First-principles data

Cs1 Li2 P1 [No. 166] by r²SCAN+rVV10 shifted to the HSE06 gap → calculated absorption onset relative to the band gap 0.56 eV, direct optical absorption onset E<sub>onset</sub> at 10 μm⁻¹ 2.63 eV, direct absorption coefficient at 589 nm 4.1 per μm, maximum theoretical PV efficiency for a 0.5-micrometer-thick absorber (direct absorption only) 20.9 %
Fe1 Ge1 S1 [No. 14] by r²SCAN shifted to the HSE06 gap → calculated absorption onset relative to the band gap 0.10 eV, direct optical absorption onset E<sub>onset</sub> at 10 μm⁻¹ 1.79 eV, direct absorption coefficient at 589 nm 22 per μm, maximum theoretical PV efficiency for a 0.5-micrometer-thick absorber (direct absorption only) 29.0 %